First-principles data

gaseous Sc(SH)2, name: bis(sulfanyl)scandium by G0W0@ωB97X-D3(BJ)//ωB97X-D3(BJ) (remark: not checked against measurements) -> vertical ionization energy from occupied level 1 (counted from the HOMO, degenerate levels as one) 7.0 eV, vertical ionization energy from occupied level 2 (counted from the HOMO, degenerate levels as one) 9.6 eV, vertical ionization energy from occupied level 3 (counted from the HOMO, degenerate levels as one) 9.8 eV, vertical ionization energy from occupied level 4 (counted from the HOMO, degenerate levels as one) 10.8 eV, vertical ionization energy from occupied level 5 (counted from the HOMO, degenerate levels as one) 10.9 eV, vertical ionization energy from occupied level 6 (counted from the HOMO, degenerate levels as one) 13.5 eV
gaseous Si(tBu)Cl2, name: (tert-butyl)dichlorosilicon by G0W0@ωB97X-D3(BJ)//ωB97X-D3(BJ) (remark: not checked against measurements) -> vertical ionization energy from occupied level 1 (counted from the HOMO, degenerate levels as one) 8.5 eV, vertical ionization energy from occupied level 2 (counted from the HOMO, degenerate levels as one) 10.7 eV, vertical ionization energy from occupied level 3 (counted from the HOMO, degenerate levels as one) 11.1 eV, vertical ionization energy from occupied level 4 (counted from the HOMO, degenerate levels as one) 11.7 eV, vertical ionization energy from occupied level 5 (counted from the HOMO, degenerate levels as one) 12.1 eV, vertical ionization energy from occupied level 6 (counted from the HOMO, degenerate levels as one) 12.3 eV
gaseous Ir(dmae), name: (2-dimethylaminoethoxo)iridium by G0W0@ωB97X-D3(BJ)//ωB97X-D3(BJ) (remark: not checked against measurements) -> vertical ionization energy from occupied level 1 (counted from the HOMO, degenerate levels as one) 6.2 eV, vertical ionization energy from occupied level 2 (counted from the HOMO, degenerate levels as one) 6.2 eV, vertical ionization energy from occupied level 3 (counted from the HOMO, degenerate levels as one) 7.0 eV, vertical ionization energy from occupied level 4 (counted from the HOMO, degenerate levels as one) 7.5 eV, vertical ionization energy from occupied level 5 (counted from the HOMO, degenerate levels as one) 9.8 eV, vertical ionization energy from occupied level 6 (counted from the HOMO, degenerate levels as one) 10.3 eV
gaseous WO2(OMe), name: methoxodioxotungsten by G0W0@ωB97X-D3(BJ)//ωB97X-D3(BJ) (remark: not checked against measurements) -> vertical ionization energy from occupied level 1 (counted from the HOMO, degenerate levels as one) 9.3 eV, vertical ionization energy from occupied level 2 (counted from the HOMO, degenerate levels as one) 11.2 eV, vertical ionization energy from occupied level 3 (counted from the HOMO, degenerate levels as one) 11.7 eV, vertical ionization energy from occupied level 4 (counted from the HOMO, degenerate levels as one) 11.9 eV, vertical ionization energy from occupied level 5 (counted from the HOMO, degenerate levels as one) 12.4 eV, vertical ionization energy from occupied level 6 (counted from the HOMO, degenerate levels as one) 13.1 eV
gaseous Se(SiH3)2, name: bis(silyl)selenium by G0W0@ωB97X-D3(BJ)//ωB97X-D3(BJ) -> vertical ionization energy from occupied level 1 (counted from the HOMO, degenerate levels as one) 9.3 eV, vertical ionization energy from occupied level 2 (counted from the HOMO, degenerate levels as one) 11.0 eV, vertical ionization energy from occupied level 3 (counted from the HOMO, degenerate levels as one) 11.5 eV, vertical ionization energy from occupied level 4 (counted from the HOMO, degenerate levels as one) 12.8 eV, vertical ionization energy from occupied level 5 (counted from the HOMO, degenerate levels as one) 13.4 eV, vertical ionization energy from occupied level 6 (counted from the HOMO, degenerate levels as one) 17.6 eV
gaseous ZnMe(NiPr2), name: (diisopropylamido)(methyl)zinc by G0W0@ωB97X-D3(BJ)//ωB97X-D3(BJ) -> vertical ionization energy from occupied level 1 (counted from the HOMO, degenerate levels as one) 7.5 eV
gaseous WCl5(SMe2), name: pentachloro(dimethyl sulfide)tungsten by G0W0@ωB97X-D3(BJ)//ωB97X-D3(BJ) (remark: not checked against measurements) -> vertical ionization energy from occupied level 1 (counted from the HOMO, degenerate levels as one) 8.3 eV, vertical ionization energy from occupied level 2 (counted from the HOMO, degenerate levels as one) 10.5 eV, vertical ionization energy from occupied level 3 (counted from the HOMO, degenerate levels as one) 10.6 eV, vertical ionization energy from occupied level 4 (counted from the HOMO, degenerate levels as one) 11.1 eV, vertical ionization energy from occupied level 5 (counted from the HOMO, degenerate levels as one) 11.3 eV, vertical ionization energy from occupied level 6 (counted from the HOMO, degenerate levels as one) 11.7 eV
gaseous CMe, name: methylcarbon by G0W0@ωB97X-D3(BJ)//ωB97X-D3(BJ) (remark: not checked against measurements) -> vertical ionization energy from occupied level 1 (counted from the HOMO, degenerate levels as one) 8.9 eV, vertical ionization energy from occupied level 2 (counted from the HOMO, degenerate levels as one) 10.7 eV, vertical ionization energy from occupied level 3 (counted from the HOMO, degenerate levels as one) 11.5 eV, vertical ionization energy from occupied level 4 (counted from the HOMO, degenerate levels as one) 15.5 eV, vertical ionization energy from occupied level 5 (counted from the HOMO, degenerate levels as one) 16.1 eV, vertical ionization energy from occupied level 6 (counted from the HOMO, degenerate levels as one) 18.0 eV
gaseous GeMeBr2, name: dibromo(methyl)germanium by G0W0@ωB97X-D3(BJ)//ωB97X-D3(BJ) (remark: not checked against measurements) -> vertical ionization energy from occupied level 1 (counted from the HOMO, degenerate levels as one) 8.7 eV, vertical ionization energy from occupied level 2 (counted from the HOMO, degenerate levels as one) 10.6 eV, vertical ionization energy from occupied level 3 (counted from the HOMO, degenerate levels as one) 10.9 eV, vertical ionization energy from occupied level 4 (counted from the HOMO, degenerate levels as one) 11.3 eV, vertical ionization energy from occupied level 5 (counted from the HOMO, degenerate levels as one) 11.7 eV, vertical ionization energy from occupied level 6 (counted from the HOMO, degenerate levels as one) 12.3 eV
gaseous ZnCl2(PMe3), name: dichloro(trimethylphosphine)zinc by G0W0@ωB97X-D3(BJ)//ωB97X-D3(BJ) -> vertical ionization energy from occupied level 1 (counted from the HOMO, degenerate levels as one) 9.7 eV
gaseous Fe(OH)2, name: dihydroxoiron by G0W0@ωB97X-D3(BJ)//ωB97X-D3(BJ) (remark: not checked against measurements) -> vertical ionization energy from occupied level 1 (counted from the HOMO, degenerate levels as one) 9.3 eV, vertical ionization energy from occupied level 2 (counted from the HOMO, degenerate levels as one) 10.4 eV, vertical ionization energy from occupied level 3 (counted from the HOMO, degenerate levels as one) 11.1 eV, vertical ionization energy from occupied level 4 (counted from the HOMO, degenerate levels as one) 11.2 eV, vertical ionization energy from occupied level 5 (counted from the HOMO, degenerate levels as one) 11.6 eV, vertical ionization energy from occupied level 6 (counted from the HOMO, degenerate levels as one) 12.0 eV
gaseous CH3CHF, name: 1-fluoroethyl radical by G0W0@ωB97X-D3(BJ)//ωB97X-D3(BJ) (remark: not checked against measurements) -> vertical ionization energy from occupied level 1 (counted from the HOMO, degenerate levels as one) 8.7 eV, vertical ionization energy from occupied level 2 (counted from the HOMO, degenerate levels as one) 13.4 eV, vertical ionization energy from occupied level 3 (counted from the HOMO, degenerate levels as one) 14.5 eV, vertical ionization energy from occupied level 4 (counted from the HOMO, degenerate levels as one) 14.6 eV, vertical ionization energy from occupied level 5 (counted from the HOMO, degenerate levels as one) 14.9 eV, vertical ionization energy from occupied level 6 (counted from the HOMO, degenerate levels as one) 15.9 eV